With band alignment (HSE06, as a correction to r²SCAN+rVV10), we obtain for a (10-10)-oriented trigonal ScAl7P8 surface in P3m1 (against: water) (remark: about 0.5 eV less on a face of like energy) an E(O₂/H₂O) − EV (HSE06, pH 7) of 1.11 eV.

With band alignment (HSE06, as a correction to r²SCAN+rVV10), we obtain for a (11-1)-oriented monoclinic MgAl2TeSe3 surface in Cm (against: water) (remark: about 0.9 eV less on a face of like energy) an E(O₂/H₂O) − EV (HSE06, pH 7) of 1.06 eV.

Calculations on the (11-20) surface of InAlSe3 in P61 (against: water) with band alignment (HSE06, as a correction to r²SCAN+rVV10) (remark: about 0.4 eV less on a face of like energy) yield an E(O₂/H₂O) − EV (HSE06, pH 7) of 1.21 eV.